| crystal | space group | case | theory | remark | result |
|---|---|---|---|---|---|
| HZO | Pc, no. 7 | interstitial iron, ordered alloy, at the energy minimum of the migration path | DFT-PBEsol | a rival form or path lies close; the supercell may bias an open shell's anisotropy; not checked against measurements | lowest principal value of the elastic dipole (positive if it expands the crystal) (charge 0) 11.2 eV; middle principal value of the elastic dipole (positive if it expands the crystal) (charge 0) 12.6 eV; highest principal value of the elastic dipole (positive if it expands the crystal) (charge 0) 14.9 eV |
| gallium nitride | - | germanium-on-gallium substitution complexed with a vacancy on the nitrogen sublattice, charge-state-specific ground-state geometry | DD-r²SCAN | not checked against measurements | lowest principal value of the elastic dipole (positive if it expands the crystal) (charge +1, Fermi level at the valence band top) -4.4 eV; middle principal value of the elastic dipole (positive if it expands the crystal) (charge +1, Fermi level at the valence band top) -4.4 eV; highest principal value of the elastic dipole (positive if it expands the crystal) (charge +1, Fermi level at the valence band top) 5.5 eV |
| α-aluminum oxide | R-3c, no. 167 | interstitial magnesium, at the energy minimum of the migration path | DFT-HSE06 | not checked against measurements | lowest principal value of the elastic dipole (positive if it expands the crystal) (charge +2, Fermi level at the valence band top) 5.9 eV; middle principal value of the elastic dipole (positive if it expands the crystal) (charge +2, Fermi level at the valence band top) 5.9 eV; highest principal value of the elastic dipole (positive if it expands the crystal) (charge +2, Fermi level at the valence band top) 39.8 eV |
| magnesium oxide | - | boron-on-magnesium substitution, charge-state-specific ground-state geometry | DD-r²SCAN | not checked against measurements | lowest principal value of the elastic dipole (positive if it expands the crystal) (charge +1, Fermi level at the valence band top) 1.1 eV; middle principal value of the elastic dipole (positive if it expands the crystal) (charge +1, Fermi level at the valence band top) 1.1 eV; highest principal value of the elastic dipole (positive if it expands the crystal) (charge +1, Fermi level at the valence band top) 7.7 eV |
| IGZO | P2/m, no. 10 | oxygen interstitial complexed with an oxygen interstitial, cation-ordered cell, minimum-energy defect configuration for every charge state | DFT-HSE06 | not checked against measurements | lowest principal value of the elastic dipole (positive if it expands the crystal) (charge -2, Fermi level at the valence band top) 11.4 eV; middle principal value of the elastic dipole (positive if it expands the crystal) (charge -2, Fermi level at the valence band top) 22.5 eV; highest principal value of the elastic dipole (positive if it expands the crystal) (charge -2, Fermi level at the valence band top) 24.0 eV |
| cubic diamond (carbon) | - | substitutional arsenic complexed with substitutional oxygen, charge-state-specific ground-state geometry | DD-r²SCAN | the pair may not be bound | lowest principal value of the elastic dipole (positive if it expands the crystal) (charge +2, Fermi level at the valence band top) 24.3 eV; middle principal value of the elastic dipole (positive if it expands the crystal) (charge +2, Fermi level at the valence band top) 36.2 eV; highest principal value of the elastic dipole (positive if it expands the crystal) (charge +2, Fermi level at the valence band top) 56.3 eV |
| bixbyite In2O3 | Ia-3 | interstitial Fe, in the lowest form on its migration path | DFT-PBEsol | a rival form or path lies close; the supercell may bias an open shell's anisotropy; not checked against measurements | lowest principal value of the elastic dipole (positive if it expands the crystal) (charge +2, Fermi level at the valence band top) 9.8 eV; middle principal value of the elastic dipole (positive if it expands the crystal) (charge +2, Fermi level at the valence band top) 9.8 eV; highest principal value of the elastic dipole (positive if it expands the crystal) (charge +2, Fermi level at the valence band top) 16.4 eV |
| zinc-blende GeSi | F-43m, no. 216 | boron-on-silicon substitution complexed with interstitial oxygen, ordered phase of the alloy, minimum-energy defect configuration at each q | DFT-r2SCAN | not checked against measurements | lowest principal value of the elastic dipole (positive if it expands the crystal) (charge -1, Fermi level at the valence band top) -7.1 eV; middle principal value of the elastic dipole (positive if it expands the crystal) (charge -1, Fermi level at the valence band top) -7.1 eV; highest principal value of the elastic dipole (positive if it expands the crystal) (charge -1, Fermi level at the valence band top) 7.1 eV |
| zinc oxide | - | copper-on-zinc substitution complexed with a vacancy on the oxygen sublattice, charge-state-specific ground-state geometry | DFT-r2SCAN | not checked against measurements | lowest principal value of the elastic dipole (positive if it expands the crystal) (charge -1, Fermi level at the valence band top) -13.8 eV; middle principal value of the elastic dipole (positive if it expands the crystal) (charge -1, Fermi level at the valence band top) -12.0 eV; highest principal value of the elastic dipole (positive if it expands the crystal) (charge -1, Fermi level at the valence band top) -10.2 eV |
| monoclinic zirconium dioxide | P2₁/c, no. 14 | silicon-on-zirconium substitution complexed with an oxygen interstitial, charge-state-specific ground-state geometry | DFT-HSE06 | not checked against measurements | lowest principal value of the elastic dipole (positive if it expands the crystal) (charge 0) -8.0 eV; middle principal value of the elastic dipole (positive if it expands the crystal) (charge 0) -1.3 eV; highest principal value of the elastic dipole (positive if it expands the crystal) (charge 0) 4.8 eV |
| aluminum nitride | - | germanium-on-aluminum substitution complexed with a nitrogen interstitial, charge-state-specific ground-state geometry | DFT-HSE06 | not checked against measurements | lowest principal value of the elastic dipole (positive if it expands the crystal) (charge -2, Fermi level at the valence band top) 11.5 eV; middle principal value of the elastic dipole (positive if it expands the crystal) (charge -2, Fermi level at the valence band top) 17.9 eV; highest principal value of the elastic dipole (positive if it expands the crystal) (charge -2, Fermi level at the valence band top) 28.3 eV |
| silicon | - | substitutional indium complexed with a silicon interstitial, charge-state-specific ground-state geometry | DFT-r2SCAN | - | lowest principal value of the elastic dipole (positive if it expands the crystal) (charge +1, Fermi level at the valence band top) 9.3 eV; middle principal value of the elastic dipole (positive if it expands the crystal) (charge +1, Fermi level at the valence band top) 9.3 eV; highest principal value of the elastic dipole (positive if it expands the crystal) (charge +1, Fermi level at the valence band top) 18.9 eV |
| 4H-SiC | P63mc | Cr on Si's site, in its lowest form at each charge | DFT-r2SCAN | not checked against measurements | lowest principal value of the elastic dipole (positive if it expands the crystal) (charge +1, Fermi level at the valence band top) -1.1 eV; middle principal value of the elastic dipole (positive if it expands the crystal) (charge +1, Fermi level at the valence band top) 3.6 eV; highest principal value of the elastic dipole (positive if it expands the crystal) (charge +1, Fermi level at the valence band top) 3.6 eV |
| alpha-quartz SiO2 | P3221 | B on Si's site next to B on Si's site, in its lowest form at each charge | DFT-r2SCAN | the pair may not be bound; not checked against measurements | lowest principal value of the elastic dipole (positive if it expands the crystal) (charge -2, Fermi level at the valence band top) -9.2 eV; middle principal value of the elastic dipole (positive if it expands the crystal) (charge -2, Fermi level at the valence band top) -7.3 eV; highest principal value of the elastic dipole (positive if it expands the crystal) (charge -2, Fermi level at the valence band top) -3.7 eV |
| monoclinic HfO2 | P21/c | interstitial O next to interstitial O, in its lowest form at each charge | DD-r²SCAN | the supercell may bias an open shell's anisotropy; not checked against measurements | lowest principal value of the elastic dipole (positive if it expands the crystal) (charge +1, Fermi level at the valence band top) 6.5 eV; middle principal value of the elastic dipole (positive if it expands the crystal) (charge +1, Fermi level at the valence band top) 14.6 eV; highest principal value of the elastic dipole (positive if it expands the crystal) (charge +1, Fermi level at the valence band top) 16.5 eV |
| sinoite (disilicon dinitride oxide) | - | vacancy on the nitrogen sublattice, charge-state-specific ground-state geometry | DFT-HSE06 | not checked against measurements | lowest principal value of the elastic dipole (positive if it expands the crystal) (charge +1, Fermi level at the valence band top) -11.4 eV; middle principal value of the elastic dipole (positive if it expands the crystal) (charge +1, Fermi level at the valence band top) -7.2 eV; highest principal value of the elastic dipole (positive if it expands the crystal) (charge +1, Fermi level at the valence band top) -2.8 eV |